Compound & Symmetry & System & Theory & Remark & Result \\
\hline
tetragonal CaLaSe$_{2}$ (calcium lanthanum selenide) & P4/mmm, no. 123 & - & PET-OMAD-S (machine-learned potential) & - & average volume per atom 26.4 Å^3/atom \\
tetragonal Ag$_{2}$CuNbTe$_{4}$ (silver copper niobium telluride) & P$\bar{4}$2m, no. 111 & - & PET-OMAD-S (machine-learned potential) & - & frequency of the lowest Γ-point optical mode (negative values denote imaginary frequencies) 41.46 cm-1; directionally averaged lattice thermal conductivity κ$_{L}$ at 300 K 2.473 W m-1 K-1; κ$_{L}$ perpendicular to c at 300 K 2.240 W m-1 K-1; c-axis phonon thermal conductivity κ$_{ph}$ at T = 300 K 2.938 W m-1 K-1; lattice thermal conductivity (κ$_{xx}$ + κ$_{yy}$ + κ$_{zz}$)/3 at 300 K with one isotope per element 2.490 W m-1 K-1 \\
In2ScAlAs4 & R3m & - & PET-OMAD-S (machine-learned potential) & - & isotropic shear modulus μ (Hill approximation) 15.41 GPa; Hill Young's modulus E$_{H}$ 42.45 GPa; elastic stiffness coefficient c$_{11}$ 86.36 GPa; elastic stiffness coefficient c$_{12}$ 42.48 GPa; elastic stiffness coefficient c$_{13}$ 40.25 GPa; elastic stiffness coefficient c$_{33}$ 102.9 GPa \\
Zn3SSeTe & Imm2 & - & PBEsol & - & average electron effective mass 0.11 m0 \\
Zr2InAs & Cm & - & r2SCAN & - & DOS within ~0.4 eV of E$_{F}$ 0.492 states/eV per atom \\
rhombohedral CaGeTe$_{2}$ & R$\bar{3}$m, no. 166 & under 4 GPa pressure & r2SCAN & - & theoretical band gap E$_{g}$ 1.59 eV \\
tetragonal SrTaNO$_{2}$ & I4cm, no. 108 & - & HSE06 & - & orientationally averaged effective hole mass (harmonic average) 0.495 m0; isotropic shear modulus μ (Hill approximation) 103.0 GPa; Hill Young's modulus E$_{H}$ 248.6 GPa; elastic stiffness coefficient c$_{11}$ 310.4 GPa; elastic stiffness coefficient c$_{12}$ 88.40 GPa; elastic stiffness coefficient c$_{13}$ 88.53 GPa \\
tetragonal SnNI & P4/nmm, no. 129 & - & rVV10 & without LO-TO splitting & ω$_{max}$(Γ) 559 cm-1 \\
monoclinic In$_{5}$Al$_{3}$Sb$_{8}$ (indium aluminum antimonide) & Cm, no. 8 & - & r2SCAN & - & average electron effective mass 0.05 m0 \\
Pt & Fm-3m & +0.5% biaxial strain in the (110) plane & HSE06 & - & DOS within ~0.2 eV of E$_{F}$ 1.408 states/eV per atom; ⟨v$_{F}$⟩ 5.047 10⁵ m/s; ΔE vs. the undeformed cell 0.018 meV per atom; ⟨σ$_{∥}$⟩ (tension positive) 0.525 GPa \\
rhombohedral Al$_{4}$PAs$_{2}$Sb & R3m, no. 160 & - & r2SCAN & - & average volume per atom 23.8 Å^3/atom \\
monoclinic SbPTeSe$_{2}$ & Cm, no. 8 & with the lattice vectors of SbAsTeSe$_{2}$ & r2SCAN+D3(BJ) & - & frequency of the lowest Γ-point optical mode (negative values denote imaginary frequencies) -118.6 cm-1 \\
Sc2AuIn & P4/mmm & at 2 GPa & PBEsol & - & frequency of the lowest Γ-point optical mode (negative values denote imaginary frequencies) 78.73 cm-1 \\
rhombohedral Hf$_{3}$SeS$_{5}$ & R3, no. 146 & - & r2SCAN & - & orientationally averaged effective hole mass (harmonic average) 0.755 m0 \\
rhombohedral NaLaHf$_{2}$O$_{6}$ (sodium lanthanum hafnium oxide) & R3, no. 146 & - & HSE12s & doubtful & orientationally averaged effective hole mass (harmonic average) 4.432 m0 \\
CuAgSO4 & I-4 & - & r2SCAN & - & average volume per atom 13.3 Å^3/atom \\